amorphous Ta2O5, one triplet O2 molecule, at one cell's bottleneck, in a ring of 6 Ta and 6 O atoms, centred 1.72 Å from the nearest atom of the undisturbed glass, closest contact O to O 2.51 Å by r2SCAN+rVV10 (remark: not checked against measurements; a learned potential made the glass; the search can miss sites where the gas takes an electron or reacts) -> barrier to permeation (highest point of the easiest path through the glass, relative to the free gas) 0.75 eV, barrier to diffusion (highest point of the easiest path through the glass, relative to the lowest site) 0.96 eV, zero-point correction to the barrier to permeation 0.05 eV
hexagonal lanthanum oxide, yttrium on the lanthanum site (Y_{La}), charge -1, spin 1/2, about Cs symmetry, nucleus: La with 7 O at 2.37 to 2.90 Å, 3.73 Å from the atom with the most spin, mean of 2 alike by HSE06 (remark: the defect's images may have set the spin's place) -> net spin on the atom (in its Voronoi cell) 0.075 electrons, net p spin on the atom (in its PAW sphere) 0.002 electrons, net d spin on the atom (in its PAW sphere) 0.033 electrons, net f spin on the atom (in its PAW sphere) 0.009 electrons
hydroxylated (-111) surface of monoclinic HfO2 with 2.3 terminal OH/nm² and 2.3 bridging OH/nm², band of the Al-O stretch of O bonded to Al and two Hf (mixed with the skeletal bend at Hf bonded to C and six O; one mode per cell) at the reacting site after the step O-H* + AlMe3 → O-AlMe2* + CH4, A_cell = 1.3 nm² by rev-vdW-DF2 (remark: the product may have lower forms) -> mean length of the stretching bonds 1.788 Å
zinc blende GaN co-doped with 25% Mg and 8.33% W on the cation sites, unstressed, disorder represented by a single Ga32Mg12W4N48 quasirandom cell by r²SCAN (remark: not checked against measurements) -> lattice constant a 4.577 Å
a-InGaZnO (In:Ga:Zn = 3:1:1), In atom (bonded to 5 O and 1 H; to 6 O without the defect; 1.85 Å from the defect) at an O vacancy with one H 4.0 Å away (charge -1; as H on metal; the missing O was bonded to 2 In and 2 Zn; the metals nearest to the vacant site are Ga at 1.6 Å, In at 1.6 Å, Zn at 2.1 Å, Ga at 3.2 Å and Zn at 3.4 Å) by r²SCAN (remark: not checked against measurements; a learned potential made the glass; it may ionize in a larger cell; metals trap two of the electrons, and in HSE06 such forms are almost never as stable as charge +1; without the cell's charged background, about 0.2 eV higher per unit of positive charge; with the core hole its sign may differ) -> initial-state In 1s binding-energy shift (relative to its element's mean in the defect-free film) -0.15 eV, initial-state In 1s binding-energy shift (relative to the same atom without the defect) -0.14 eV
Si2H6(ads) → SiH3SiH2(ads) + H(ads) on NbSi2(10-12) (Si termination, Si precoverage 13.7 nm⁻²), lateral cell area: 1.53 nm² by rev-vdW-DF2 (remark: the layer has a lower arrangement that the search missed) -> Si-H distance in the transition state (breaking bond) 1.78 Å, magnitude of the transition state's imaginary frequency (rigid slab) 96 cm-1, net Bader charge on the adsorbate in the transition state -0.25 e, zero-point correction to the forward barrier -0.06 eV
arsenic-vacancy–fluorine complex near the interface of Al2O3-capped cation-terminated In0.5Ga0.5As(001), distance into In0.5Ga0.5As from interface 1: 7.9 Å (upper cation-terminated (001) face of In0.5Ga0.5As, Al2O3 overlayer) by HSE06 (remark: one site in one model) -> net spin moment (charge state 0) 0.00 μB, length of the F atom's shortest bond, to Ga (charge state 0) 2.058 Å, intrinsic atomic orbital (IAO) charge of the F atom (charge state 0) -0.51 e
amorphous In2O3, 11 O atoms (those within 4 Å of the defect) at an O vacancy (charge +2; the missing O was bonded to 4 In; nearest metals In at 2.4 Å, In at 2.4 Å, In at 2.4 Å, In at 2.5 Å and In at 3.1 Å) by r²SCAN (remark: not checked against measurements; a learned potential made the glass; without the cell's charged background, about 0.2 eV higher per unit of positive charge) -> mean initial-state O 1s binding-energy shift (relative to the same atoms without the defect) 0.25 eV
the reaction NiCp2* → Ni(Cp)* + (Cp)* on Ni/Si-terminated NiSi(111) precovered with 1.3 (Cp) per nm², 1.54 nm² cell by optB88-vdW//rev-vdW-DF2 (remark: the same calculation in rev-vdW-DF2 missed its lab check on clean surfaces' barriers; the saddle is mainly another motion than the bond's breaking; the clean surface's value is doubtful) -> energy of the transition state less that on the clean surface, both relative to the gas -0.08 eV
SiGe:V (F-43m, [V] = 1.5×10²¹ cm⁻³, 6.25% of the Ge sublattice), periodically doped ordered alloy, neutral impurities, r2SCAN cell parameters from before doping, excluding SOC by TASK on r2SCAN geometries (remark: not checked against measurements) -> shift on doping of the lowest level into which the valence band edge splits (majority spin) -0.347 eV, spectral weight of the lowest level into which the valence band edge splits (majority spin) 73 %, shift on doping of the second-lowest level into which the valence band edge splits (majority spin) 1.548 eV, spectral weight of the second-lowest level into which the valence band edge splits (majority spin) 16 %, shift on doping of the third-lowest level into which the valence band edge splits (majority spin) 1.992 eV, spectral weight of the third-lowest level into which the valence band edge splits (majority spin) 8 %
hexagonal gallium nitride, lithium–calcium defect pair (Li_{i}–Ca_{Ga}), charge +1, spin 1/2, about Cs symmetry, nucleus: Ga with 4 N at 1.93 to 1.95 Å, 3.27 Å from the atom with the most spin by HSE06 -> quadrupole coupling eQVzz/h of ⁶⁹Ga -4.35 MHz, field-gradient asymmetry η 0.81, net spin on the atom (in its Voronoi cell) -0.003 electrons, net s spin on the atom (in its PAW sphere) -0.001 electrons, net p spin on the atom (in its PAW sphere) -0.001 electrons
the reaction HCOOH* → CHOH* + O* on Ir(211) precovered with 9.1 CO per nm², 1.09 nm² cell by RPBE//rev-vdW-DF2 (remark: the barrier may be too high, as the path starts above the reactants' lowest state; the reactant is unbound in this method, so this means little) -> activation barrier from the adsorbed reactant 1.80 eV